First-principles data

SevenNet-0 (machine-learned potential) gives the (001) surface plane of RbF [Fm-3m] (13.7 Å thin film) a surface formation energy of 0.15 J m-2.
SevenNet-l3i5 (machine-learned potential) gives the (010) surface plane of MgZn2O3 [Imm2] (14.7 Å thin film) a surface formation energy of 0.89 J m-2.
DFT (PBEsol) gives the (100) surface of CoAgSn2 [Pmn21] (5.8 Å film) a surface formation energy of 0.99 J m-2.
DFT (PBE) predicts that the (10-10) surface plane of KAlMo2O8 [P-3m1] (4.9 Å thin film) has a surface formation energy of 1.92 J m-2.
CHGNet 0.3.0 (machine-learned potential) predicts that the (001) surface of fcc La [Fm-3m] (10.2 Å film) has a surface formation energy of 0.54 J m-2.
DFT (PBEsol) gives the (010) surface plane of Pt3Ge [C2/m] (3.9 Å thin film) a surface formation energy of 2.04 J m-2.
DFT (PBEsol) predicts that the (100) surface of In5As4Sb [I-4m2] (6.6 Å film) has a surface formation energy of 0.55 J m-2.
DFT (PBE) gives the (100) surface plane of ordered Ga0.2Al0.8Sb [Imm2] (6.5 Å thin film) (remark: doubtful: it includes the strain energy of another functional's geometry) a surface formation energy of 0.58 J m-2.
RPBE predicts that the (11-20) surface plane of HfMoC [P3m1] (7.8 Å thin film) (remark: doubtful: it includes the strain energy of another functional's geometry) has a surface formation energy of 2.49 J m-2.
DFT (PBE) gives the (010) surface plane of SiC [Cm] (4.2 Å thin film) a surface formation energy of 1.40 J m-2. Measurements on SiC (hexagonal, P63mc) find a mean surface energy of 3 J/m².
DFT (PBEsol) predicts that the (010) surface of Hf2Ti2NbN5 [Imm2] (6.6 Å film) has a surface formation energy of 1.57 J m-2.
PET-OMat-S (machine-learned potential) gives the (100) surface plane of YNi2P2 [I4/mmm] (5.7 Å thin film) a surface formation energy of 1.40 J m-2.
r2SCAN+D3(BJ) predicts that the (100) surface of ZrTiO4 [I-4m2] (9.7 Å film) has a surface formation energy of 1.05 J m-2.
DFT (PBE) gives the (001) surface plane of face-centered cubic Ti (10.1 Å thin film) (remark: doubtful: it includes the strain energy of another functional's geometry) a surface formation energy of 1.59 J m-2. In the lab, Ti (phase not stated) shows a mean surface energy of 1.69 J/m² (solid-vapor, at the melting point).
DFT (PBE) gives the (100) surface plane of BaCuGaP2 [I-4m2] (4.0 Å thin film) a surface formation energy of 0.58 J m-2.
DFT (PBEsol) gives the (110) surface plane of IrSn2 [Fm-3m] (6.7 Å thin film) a surface formation energy of 1.04 J m-2.
EAM (force field) gives the (110) surface of PtNi2 [I4/mmm] (5.6 Å film) a surface formation energy of 2.37 J m-2.
DFT (PBEsol) predicts that the (010) surface plane of Al2GeSiO7 [Cm] (3.9 Å thin film) (remark: doubtful: the cell's symmetry or starting geometry may have kept it from a lower structure) has a surface formation energy of 2.20 J m-2.
SevenNet-0 (machine-learned potential) gives the (100) surface plane of TaW [P2/m] (6.6 Å thin film) a surface formation energy of 3.53 J m-2.
RPBE predicts that the (100) surface plane of LaCuOSe [P4/nmm] (4.0 Å thin film) (remark: doubtful: it includes the strain energy of another functional's geometry) has a surface formation energy of 0.59 J m-2.
r2SCAN+SOC gives the (11-20) surface plane of alpha-MoB2 [P6/mmm] (6.0 Å thin film) (remark: doubtful: it includes the strain energy of another functional's geometry) a surface formation energy of 2.20 J m-2.
DFT (PBEsol) predicts that the (110) surface plane of ScZrGa2 [Pmmm] (9.6 Å thin film) has a surface formation energy of 1.44 J m-2.
rVV10 predicts that the (010) surface plane of In2GaAsSb2 [Imm2] (13.5 Å thin film) (remark: doubtful: it includes the strain energy of another functional's geometry) has a surface formation energy of 0.53 J m-2.
PET-MAD-S 1.6 (machine-learned potential) predicts that the (111) surface of L12 AgPt3 [Pm-3m] (6.8 Å film) has a surface formation energy of 1.46 J m-2.
PET-OMAD-S (machine-learned potential) predicts that the (100) surface plane of h-TiAl2 (5.9 Å thin film) has a surface formation energy of 1.85 J m-2.
MACE-MPA-0 (machine-learned potential) predicts that the (111) surface plane of Pt3Au [Pm-3m] (6.9 Å thin film) has a surface formation energy of 1.26 J m-2.
PET-OMAD-S (machine-learned potential) gives the (001) surface plane of Mg2ZnSi2 [P2/c] (10.0 Å thin film) a surface formation energy of 0.82 J m-2.
DFT (PBEsol) gives the (100) surface plane of ordered Hf0.5Zr0.5Se2 [I-4m2] (5.3 Å thin film) a surface formation energy of 0.28 J m-2.
PET-MAD-S 1.6 (machine-learned potential) predicts that the (0001) surface of TaGeSi [P3212] (8.9 Å film) has a surface formation energy of 1.98 J m-2.
PW91 predicts that the (100) surface plane of HgGeSe2 [Pmn2_1] (3.9 Å thin film) (remark: doubtful: it includes the strain energy of another functional's geometry) has a surface formation energy of 0.08 J m-2.
DFT (r2SCAN) gives the (110) surface plane of bcc Ta (7.0 Å thin film) a surface formation energy of 2.54 J m-2. Experimentally, Ta (bcc, Im-3m) has a mean surface energy of 2.9 J/m² (best value, extrapolated to 0 K).
MACE-MPA-0 (machine-learned potential) gives the (001) surface plane of NiWO4 [P2/c] (7.4 Å thin film) a surface formation energy of 1.31 J m-2.